DFT results

crystal & space group & case & theory & remark & result \\
\hline
Fe(110) [Im-3m]/CsBr(110) [Pm-3m] stack & - & - & r²SCAN+rVV10 with HSE06 band edges & this method failed a lab check: a barrier's change between two metals on one substrate & electron barrier 1.86 eV; hole barrier 3.71 eV \\
Cu(100) [Fm-3m]/MgO(100) [Fm-3m] interface, coincidence cell 2 & - & - & r²SCAN+rVV10 & - & shortest distance across 2.20 Å; interface dipole 1.53 eV \\
Rh(110) [Fm-3m]/PrHg(110) [Pm-3m] interface, coincidence cell 2 & - & - & r²SCAN+rVV10 & - & work of separation 4.01 J/m²; shortest distance across 2.72 Å; contact potential 1.15 eV \\
Ta$_4$CN & P-3m1, No. 164 & - & r²SCAN+rVV10 & - & net magnetic moment 0.00 μB/atom \\
ZnCr$_5$S$_6$ & P-31m, No. 162 & - & r2SCAN & - & density 4.44 g/cm³; energy above competing phases 107 meV/atom; cohesive energy 3.86 eV/atom; states at Fermi level 0.38 per eV per atom \\
film of MgSb$_2$O$_6$(100) [P4$_2$/mnm] on ZnSb$_2$O$_6$(100) [P4$_2$/mnm] & - & - & r²SCAN+rVV10 with HSE06 band edges & - & valence offset (film less substrate) -0.00837 eV; conduction offset (film less substrate) 0.452 eV \\
Fm-3m KBr(100) on P-6m2 GaSe(0001) & - & - & r²SCAN+rVV10 with HSE06 band edges & - & valence offset (film less substrate) -1.23 eV; conduction offset (film less substrate) 2.51 eV \\
P63mc BeO(11-20) on Cmce KO(111) & - & - & r²SCAN+rVV10 & - & work of separation 0.216 J/m²; shortest distance across 2.96 Å; interface dipole 0.524 eV \\
Tl3Cd8In2Te5F11 & P-4m2 & carriers: holes & HSE06 & - & hole mass in HSE06, in the lightest direction 0.65 mₑ; assured density-of-states mass of the holes in HSE06 1.96 mₑ; complexity factor of the holes in HSE06 4.8; assured complexity factor of the holes in HSE06 1.7; least vertical distance from the holes' band to the next, near its edge, in HSE06 0.14 eV \\
LiCuMg$_3$S$_4$ & R3m, No. 160 & - & r2SCAN & - & bulk modulus 78 GPa \\
Zr$_2$N & P-3m1, No. 164 & - & r2SCAN & - & volume 16.4 Å³/atom \\
amorphous Si$_{0.8}$Al$_{0.2}$O$_{0.76}$N$_{0.76}$/4H-SiC interface & - & - & dielectric-dependent PBE0 & a learned potential made the glass & computed insulator gap 6.11 eV \\
Li$_2$O(111) [Fm-3m]/CaS(100) [Fm-3m] interface & - & - & r²SCAN+rVV10 & - & work of separation 0.451 J/m²; shortest distance across 2.43 Å; interface dipole -1.12 eV \\
BiMgZnInO$_6$ & Pna2$_1$, No. 33 & - & HSE06 with spin-orbit coupling where it matters, over all directions & - & mean electron effective mass 0.28 m_e \\
P63/mmc Ti2InN(0001) on R-3m RbLaSe2(0001) & - & - & r²SCAN+rVV10 & this method failed a lab check: work of separation & work of separation 0.273 J/m² \\
Pca21 HfO2(110) on R-3m CdCN2(01-12) & - & - & r²SCAN+rVV10 & - & work of separation 1.77 J/m²; shortest distance across 2.24 Å; interface dipole 0.241 eV \\